Computed values

r2SCAN+rVV10 predicts that As substituting for Se in PdSe2 [Pbca] (1 in 16) has a ΔE_sub of -0.29 eV.

PBE+U gives NbV3O8 (niobium vanadium oxide) [C222] a calculated band gap of 0.00 eV.

r²SCAN predicts that Mg2SiGeP4 [I-4] has a bulk modulus B0 of 76 GPa.

MACE-MPA-0 (machine-learned potential) predicts that Ti2N2O [Cmc21] has a frequency of the lowest Γ-point optical mode (negative values denote imaginary frequencies) of 79.79 cm-1.

GGA-PBEsol predicts that vanadium incorporated on the Ti sublattice in HfZrTiN3 (hafnium zirconium titanium nitride) [P3m1] (1-in-4 doping, with +3% equibiaxial strain parallel to (0001)) has a ΔE_sub of 1.66 eV.

MACE-MPA-0 (machine-learned potential) gives SnC2Si9 [P3] a mean atomic volume of 17.5 A^3/atom.

LDA predicts that neutral As on the Sb site (As_Sb) in In2AlAs2Sb [P3m1] (24-atom supercell, referenced to the pure elements) (remark: doubtful: it includes the strain energy of another functional's geometry) has a defect formation energy of -0.37 eV.

GGA-PBE gives a neutral Ag interstitial in AuAg5 [P-3m1] (24-atom cell) a near-Fermi-level density of states (DOS, window half-width ≈ 0.4 eV) of 0.240 states/eV per atom.